According to DFT-PBEsol, the (110) surface of Ir4PtAl5 [P4/mmm] (6.2 Å film) has a γ_surf of 2.26 J m-2.
According to DFT (r2SCAN), CdHg2Zn2Te5(010) surface [R3m] (thickness t = 4.5 Å) has a γ_surf of 0.17 J m-2.
At the PET-OMat-S (machine-learned potential) level, barium titanium oxide(001) surface [P2_1/m] (thickness t = 6.3 Å) shows a γ_surf of 0.32 J m-2.
According to DFT-PBEsol, NiAgCu2(11-20) surface [R3m] (thickness t = 6.6 Å) has a γ_surf of 1.58 J m-2.
According to DFT-PBEsol, YbPd2Si(010) surface [Pnma] (thickness t = 10.3 Å) has a γ_surf of 1.64 J m-2.
According to PET-MAD-S 1.6 (machine-learned potential), YRh2PdGa4(11-20) surface [R-3m] (thickness t = 10.5 Å) has a γ_surf of 1.46 J m-2.
At the DFT-PBEsol level, Ta2Co2Al(100) surface [P4/mbm] (thickness t = 10.2 Å) shows a γ_surf of 2.89 J m-2.
At the DFT-PBEsol level, Fe4Co3PtNi2(110) surface [P4mm] (thickness t = 8.0 Å) shows a γ_surf of 2.36 J m-2.
According to r²SCAN+D3(BJ), the (110) surface of Ra2TlTaO6 [Fm-3m] (9.0 Å film) (remark: doubtful: it includes the strain energy of another functional's geometry) has a γ_surf of 1.35 J m-2.
According to DFT (r2SCAN), the (10-10) surface of Rh2Ga2Ge [P-3m1] (14.3 Å film) has a γ_surf of 1.51 J m-2.
At the BLYP level, B2 VRu(110) surface [Pm-3m] (thickness t = 16.8 Å) (remark: doubtful: it includes the strain energy of another functional's geometry) shows a γ_surf of 1.53 J m-2.
At the DFT (r2SCAN) level, Ca3Mg4(101) surface [I4/mmm] (thickness t = 7.4 Å) shows a γ_surf of 0.73 J m-2.
According to hybrid DFT (HSE06), the (0001) surface of Mg3Hf3Zr [P63/m] (4.9 Å film) (remark: doubtful: it includes the strain energy of another functional's geometry) has a γ_surf of 1.29 J m-2.
At the DFT (r2SCAN) level, NbCu2(10-10) surface [P6_3/mmc] (thickness t = 4.2 Å) shows a γ_surf of 1.94 J m-2.
According to mBEEF, BaSrPtGe(11-20) surface [R3m] (thickness t = 11.0 Å) (remark: doubtful: it includes the strain energy of another functional's geometry) has a γ_surf of 0.57 J m-2.
According to r²SCAN+D3(BJ)+SOC, Rb2HgGeSe4(001) surface [I-42m] (thickness t = 13.8 Å) (remark: doubtful: it includes the strain energy of another functional's geometry) has a γ_surf of 0.73 J m-2.
At the DFT (r2SCAN) level, CaAg2GeF8(010) surface [Cmmm] (thickness t = 3.8 Å) shows a γ_surf of 0.12 J m-2.
At the DFT (LDA) level, LaPdGeN(100) surface [P4/nmm] (thickness t = 7.9 Å) (remark: doubtful: it includes the strain energy of another functional's geometry) shows a γ_surf of 1.23 J m-2.
According to DFT (r2SCAN), YScAu2Ge2(11-20) surface [P3m1] (thickness t = 6.5 Å) has a γ_surf of 1.42 J m-2.
At the hybrid DFT (HSE06) level, the (100) surface of Zn6S5Se [C2] (5.7 Å film) shows a γ_surf of 0.50 J m-2.
According to DFT-PBEsol, the (10-10) surface of KGdTe2 [R-3m] (7.7 Å film) has a γ_surf of 0.63 J m-2.
At the PET-OMat-S (machine-learned potential) level, Co3Si2(10-11) surface [P-3m1] (thickness t = 8.0 Å) shows a γ_surf of 2.02 J m-2.
According to DFT-PBEsol, Pb6S5(110) surface [C2/m] (thickness t = 5.9 Å) has a γ_surf of 0.33 J m-2.
According to DFT-PBEsol, Co2Ni2Cu(10-10) surface [P-3m1] (thickness t = 6.4 Å) has a γ_surf of 2.87 J m-2.